DFT results

Task: estimate the rev-vdW-DF2 result for Al(iPr-amd) adsorbed on Al-terminated NiAl(100) (iPr-amd: N,N'-diisopropylacetamidinate).
Answer: work function change on adsorption (one adsorbate per 1.49 nm²) -0.79 eV and highest harmonic wavenumber of the adsorbate 3060 cm-1

Q: What does optB88-vdW//rev-vdW-DF2 give for CH3OH* → CH3* + OH* on Ru(0001) precovered with 11.8 F atoms/nm² (simulation cell of 1.02 nm² in the surface plane) (remark: the same calculation in rev-vdW-DF2 missed its lab check on clean surfaces' barriers)?
A: The activation barrier from the adsorbed reactant is 2.46 eV, the reverse activation barrier from the separately adsorbed products is 1.20 eV, the energy of the transition state relative to the gas-phase reactant is 0.97 eV and the energy of the transition state less that on the clean surface, both relative to the gas is 0.08 eV.

Task: estimate the r²SCAN with HSE06 band edges result for Si replacing Pb in orthorhombic lead(II) zirconate (4g Wyckoff position, first coordination shell of 4 oxygen atoms at an average distance of 2.50 Å) (remark: a lower state may be missing; such peaks were too low in GaN).
Answer: emission peak if radiative (hole capture at charge 0) 1.36 eV

Q: What does r²SCAN on HSE06 geometries give for a N self-interstitial paired with a N self-interstitial in aluminium nitride (charge -1, spin 1/2, about C1 symmetry, nucleus: Al with 4 N at 1.80 to 1.86 Å, 2.58 Å from the atom with the most spin) (remark: the isotropic part lacks core polarization)?
A: The isotropic ²⁷Al hyperfine coupling a is 29.0 MHz and the axial ²⁷Al hyperfine coupling b (A∥ = a + 2b) is 2.84 MHz.

Task: estimate the HSE06 hybrid DFT result for Al on C's site next to Si on C's site in C in Fd-3m (in its lowest form at each charge) (remark: the pair may not be bound).
Answer: transition level above valence band (+1/0) 2.71 eV, pressure coefficient of the transition level's height above the valence band (+1/0) 16 meV/GPa and pressure coefficient of the transition level's depth below the conduction band (+1/0) -10 meV/GPa

Q: What does LAK on r²SCAN geometries give for a Zn atom (bonded to 4 O at 1.90 to 2.03 Å) in amorphous Ga-Zn mixed oxide with a molar Ga-to-Zn ratio of 1:1 (defect-free, melt-quenched sample 5) (remark: such values missed their lab check; a learned potential made the glass)?
A: The quadrupole coupling C_Q of ⁶⁷Zn is 26.5 MHz.

Q: What does PBEsol on HSE06 geometries give for Mg replacing Si in 3C-carborundum (3C polytype, charge +1, spin 3/2, about Td symmetry, nucleus: Si with 4 C at 1.88 to 1.89 Å, 3.42 Å from the atom with the most spin, mean of 12 alike) (remark: the isotropic part lacks core polarization)?
A: The isotropic ²⁹Si hyperfine coupling a is 1.36 MHz and the axial ²⁹Si hyperfine coupling b (A∥ = a + 2b) is -0.08 MHz.

Q: What does RPBE give for Ti/Ag(111) (single adatom, 1.5% biaxial compression) (remark: not checked against measurements)?
A: The hopping diffusion barrier in the easiest direction is 0.012 eV.

Task: estimate the rev-vdW-DF2 result for the dissociation of adsorbed CCO into adsorbed C2 and O on CHC-precovered Rh(111) (3.0 CHC per nm²) (simulation cell of 1.01 nm² in the surface plane) (remark: not checked against measurements).
Answer: reaction energy (each species adsorbed separately) 1.23 eV

Q: What does r2SCAN meta-GGA give for P_Si at the coincidence interface of tetragonal WSi2(110) with 3C-SiC(111) terminated by Si (one solute per 0.71 nm² of interface, lattice-matched at 4:9 surface cells with a 0.2° twist, mismatch strain of -1.7% and -2.5% taken up by SiC) (remark: this method missed its lab check; an idealized interface, with no sites tried inside the SiC)?
A: The Rice-Wang change in the work of separation per solute atom (negative if embrittling) (solute on the WSi2 fracture surface) is 0.51 eV and the change in the work of separation per area (solute on the WSi2 fracture surface) is 0.12 J/m².

Task: estimate the ωB97M-V/SMD//B3LYP-D4 with no outer waters result for the aqueous half-reaction [TeO2F2(OH)2]²⁻ + 2 H⁺ + 2 e⁻ → [TeO2F2]²⁻ + 2 H2O (remark: this method missed its lab check; the method's mean absolute error on like measurements is 0.49 V).
Answer: standard reduction potential vs SHE 1.07 V

Q: What does optB88-vdW//rev-vdW-DF2 give for the dissociation of adsorbed SiClI3 into adsorbed SiI3 and Cl on Mo/Si-terminated tetragonal MoSi2(110) (remark: the same calculation in rev-vdW-DF2 missed its lab check)?
A: The activation barrier from the adsorbed reactant is 0.52 eV and the energy of the transition state relative to the gas-phase reactant is -2.64 eV.

Q: What does DD-RSH-CAM give for Ni replacing Zn in cubic zinc monosulfide (remark: this method missed its lab check on levels)?
A: The emission width at 300 K (hole capture at charge -1) is 0.29 eV.

Q: What does rev-vdW-DF2 give for nickel adatom on free-standing single-layer 1T-PtS2 (remark: at one charge the adatom has sunk in, nearly as a split interstitial; the same atoms are lower as another defect; such values missed their lab check)?
A: The transition level above valence band (0/-1) is 1.91 eV, the transition level below conduction band (0/-1) is -0.15 eV and the transition level relative to the vacuum level (0/-1) is -4.65 eV.

Q: What does DD-PBE0 on HSE06 geometries give for F on N's site next to F on N's site in wurtzite GaN in P63mc (charge +1, spin 1/2, about C1 symmetry, nucleus: Ga with 1 F at 1.88 Å, 2 N at 1.92 to 1.93 Å and 1 Ga at 2.51 Å, 3.19 Å from the atom with the most spin) (remark: this charge is never the stable one; the isotropic part lacks core polarization)?
A: The isotropic ⁶⁹Ga hyperfine coupling a is 1072 MHz and the axial ⁶⁹Ga hyperfine coupling b (A∥ = a + 2b) is 45.5 MHz.

Task: estimate the transition-state theory on PBEsol with r²SCAN+rVV10's prefactor result for an isolated W atom adsorbed at the B-type ledge of Os(0001) (triangular microfacet geometry) (remark: the same calculation in r2SCAN+rVV10 missed its lab check on barriers).
Answer: rate per path of hopping on the terrace (25 °C) 0.37 s⁻¹, rate per path of hopping on the terrace (100 °C) 140 s⁻¹, rate per path of hopping on the terrace (250 °C) 120000 s⁻¹ and rate per path of hopping on the terrace (400 °C) 5.3e+06 s⁻¹